Simulation summary

gas-phase reaction Te(iPr)2 + NH3 → Te(iPr)(NH2) + C3H8 | transition-state theory on ωB97M(2)//PBE0-D3(BJ) (remark: not checked against measurements; the barrier from the reactants' complex may be much higher) | log10 of the rate per molecule in s⁻¹ under 100 Pa of the co-reactant (200 °C): -25.5 | log10 of the rate per molecule in s⁻¹ under 100 Pa of the co-reactant (300 °C): -20.5 | log10 of the rate per molecule in s⁻¹ under 100 Pa of the co-reactant (400 °C): -17.1
TiN(111), with a full layer of O in the places of the next N, and H on one O in three, reaction Mo(cht)(CO)3 → Mo(cht)(CO)2* + CO (Mo(cht)(CO)3 = tricarbonyl(cycloheptatriene)molybdenum), 0.93 nm² cell, gas at 10 Pa | transition-state theory on rev-vdW-DF2//r2SCAN+rVV10 (remark: this method missed its lab check on sticking probabilities; a higher saddle may lie on the way) | Arrhenius activation energy of the reaction from the adsorbed state (250 °C): 1.67 eV | log10 of the rate constant of the reaction from the adsorbed state in s⁻¹ (250 °C): -3.3 | log10 of the reverse rate constant in s⁻¹ (250 °C): 8.2 | log10 of the reaction probability per collision (250 °C): -14.7
organosilicate glass (SiCOH) with one methyl group to each Si (modelled as Si22C22O33H66), one triplet O2 molecule | r2SCAN+rVV10 (remark: not checked against measurements; the glass is a bond-switching model; the search can miss sites where the gas takes an electron or reacts; in some cells a lower path may be missing, or what the saddle joins is unconfirmed, or the barrier is only a lower bound for its path, or the top is approximate, as no saddle converged, or the gas only turns or shifts at the saddle, or one of the path's saddles is unconfirmed, so the barrier may be too low) | barrier to permeation (highest point of the easiest path through the glass, relative to the free gas, median over 5 cells): 0.07 eV | barrier to permeation with zero-point energy (highest point of the easiest path through the glass, relative to the free gas, median over 5 cells): 0.09 eV | barrier to diffusion (highest point of the easiest path through the glass, relative to the lowest site, median over 5 cells): 0.32 eV | barrier to diffusion with zero-point energy (highest point of the easiest path through the glass, relative to the lowest site, median over 5 cells): 0.32 eV
oxygen interstitial defect in a-Ga-Zn-O, Ga/Zn = 5/1, at a site where it rests at charge 0 as a peroxide ion, with O bonded to Zn at 2.05 Å, Ga at 2.11 Å, Ga at 2.34 Å, and O bonded to Ga at 1.83 Å, Fermi level at the conduction band minimum, against ½O2 | DD-PBE0 (remark: a learned potential made the glass; not checked against measurements, and a related check on crystals missed; one site in one model) | formation energy (charge 0): 1.15 eV | formation energy (charge -2): -3.16 eV
clean (0001)-oriented α-Al2O3 surface, Al atom (in CH3Al; bonded to C, and to 3 O of the surface) of reacted AlMe3 (split into CH3Al (on O) and 2 × CH3 (on Al)), coverage 0.73 per nm² | HSE06 ΔSCF on r2SCAN+rVV10 geometries (remark: its lab check passed, but had no case like this; its calibration, in a metal, may not carry over; other products may be lower) | core-level Al 2p3/2 binding energy (from the vacuum level of the adsorbate-free surface, calibrated to one measured line): 78.80 eV
amorphous InGaZnO4 quenched at 3 K/ps, Ga atom (neighbours O at 1.84, 1.85, 1.88 and 1.89 Å; nearest metal Zn at 2.98 Å; 3.36 Å from the defect) at interstitial H (charge +1; as a hydroxyl; nearest metals Zn at 2.3 Å, In at 2.7 Å, In at 2.7 Å, In at 2.8 Å and Zn at 3.0 Å) | r2SCAN ΔSCF (remark: not checked against measurements; a learned potential made the glass; without the cell's charged background, about 0.2 eV higher per unit of positive charge) | core-level Ga 2p binding-energy shift (relative to its element's mean in the defect-free film): -0.04 eV
OSG network (SiCOH) of composition Si27C18O45H54 with 1.5 silicon atoms per CH3 group, one N2 molecule, at one cell's lowest site, centred 2.66 Å from the nearest atom of the undisturbed glass, closest contact N to H 2.67 Å, at rest | r2SCAN+rVV10 (remark: the glass is a bond-switching model) | Bader charge of the molecule: -0.02 e | bond length in the molecule: 1.112 Å | largest displacement of an atom of the glass: 0.28 Å | strain energy of the glass: 0.02 eV
hydrolytic cleavage in water, aided by HF, of the silicon–fluorine bond of fluorinated SiO2 modeled as a Si(OSiH3)3–F cluster, 3 further explicit waters, etchant at 1 mol/L, associative path | ωB97M-V/SMD//B3LYP-D4 (remark: this method missed its lab check) | gas-phase electronic part of the Gibbs energy barrier at 25 °C: 11.4 kJ/mol | continuum solvation part of the Gibbs energy barrier at 25 °C: -8.6 kJ/mol | zero-point part of the Gibbs energy barrier at 25 °C: 12.5 kJ/mol | thermal enthalpy part of the Gibbs energy barrier at 25 °C: -6.1 kJ/mol | entropic (-TΔS) part of the Gibbs energy barrier at 25 °C: 72.0 kJ/mol
reaction SiH3SiHSiH3* → SiH3SiH* + SiH3* on Si/Ti-terminated C54-TiSi2(131) (axes a < b < c) | harmonic transition-state theory on rev-vdW-DF2 (remark: this method missed its lab check on barriers; the saddle has no imaginary mode on a rigid slab; the barrier may be too low, as DFT didn't follow the whole path) | log10 of the forward rate constant in s⁻¹ (200 °C): 12.2 | log10 of the forward rate constant in s⁻¹ (300 °C): 12.3 | log10 of the forward rate constant in s⁻¹ (400 °C): 12.4
gas-phase fragmentation of the SnH3I⁻ anion to I⁻ and neutral SnH3 | ωB97M-V//ωB97X-D3(BJ) (remark: not checked against measurements) | dissociation energy at 0 K: 0.68 eV
cobalt disilicide (CoSi2) (space group Fm-3m), C_i center, having pushed one Co off its site | LAK + defect scattering theory (remark: not checked against measurements; less reliable, as a host atom has left its site) | residual resistivity in the dilute limit: 15.2 μΩ cm per at.%
wurtzite aluminum nitride (space group P6_3mc), H_N center, charge +2, no free-carrier scattering, 1e20 defects/cm³, 300 K, relaxation-time approximation | r2SCAN + T-matrix and Boltzmann transport (remark: this method missed its lab check on dopants that give free carriers; the defect's scattering is probably a little low) | phonon frequency (below which 50% of the heat is carried): 3.1 THz | phonon mean free path (below which 50% of the heat is carried): 750 nm